Task: estimate the harmonic transition-state theory on optB88-vdW//rev-vdW-DF2 result for the reaction Ru(Cp)* → Ru* + (Cp)* on Ru(10-11) (remark: the same calculation in rev-vdW-DF2 missed its lab check on barriers; the saddle has no imaginary mode on a rigid slab; the barrier may be too low, as DFT didn't follow the whole path; DFT didn't follow the whole path).
Answer: log10(k_f/s⁻¹) at 200 °C 3.7, log10(k_f/s⁻¹) at 300 °C 5.1, log10(k_f/s⁻¹) at 400 °C 6.1 and lg(k_rev/s⁻¹) at 300 °C, site-normalised, unit coverages 5.1

Task: estimate the harmonic transition-state theory on optB88-vdW//rev-vdW-DF2 result for CH3C(CH3)NH* → CH3C(CH3)N* + H* on Mo(111) (remark: the same calculation in rev-vdW-DF2 missed its lab check on barriers).
Answer: log10(k_f/s⁻¹) at 200 °C 3.9, log10(k_f/s⁻¹) at 300 °C 5.6, log10(k_f/s⁻¹) at 400 °C 6.8, lg(k_rev/s⁻¹) at 300 °C, site-normalised, unit coverages 0.5 and log10 of the reaction probability per gas-surface collision at 300 °C 0.0